MgRuSn2O6 (C2/m) by DFT (PBEsol) => volumetric mass density 6.604 g/cc, ⟨d_NN⟩ 2.023 angstrom, cell parameter a 9.478 angstrom, unit-cell parameter b 5.418 angstrom, unit-cell parameter c 5.306 angstrom, ∠(a, c) of the conventional cell 122.1 deg
InV3 (Cmmm) by r2SCAN meta-GGA => volumetric mass density 7.232 g/cc, ⟨d_NN⟩ 2.544 angstrom, cell parameter a 3.210 angstrom, unit-cell parameter b 4.516 angstrom, unit-cell parameter c 8.478 angstrom, mean In-site bond distance (CN = 14) 3.000 angstrom
CaGa2PdSn (I4mm) by DFT (PBEsol) => volumetric mass density 6.475 g/cc, ⟨d_NN⟩ 2.683 angstrom, cell parameter a 4.167 angstrom, unit-cell parameter c 11.95 angstrom, mean Sn-site bond distance (CN = 5) 2.783 angstrom
silicon disulfide (P6_322) by r2SCAN meta-GGA => volumetric mass density 1.814 g/cc, ⟨d_NN⟩ 2.121 angstrom, cell parameter a 5.939 angstrom, unit-cell parameter c 11.05 angstrom, mean S-site bond distance (CN = 2) 2.128 angstrom [experiment: SiS2 (orthorhombic, Ibam): density = 2.02 g/cm³]